Within r2SCAN, triclinic Ag8 Ge1 S12 Si3 in P1, No. 1 (remark: doubtful: the cell and its end members may not have kept one structure) is found to have an enthalpy of mixing ΔH$_{mix}$ from the P21/c end members Ag$_{2}$SiS$_{3}$ and Ag$_{2}$GeS$_{3}$ of 0.564 meV/atom.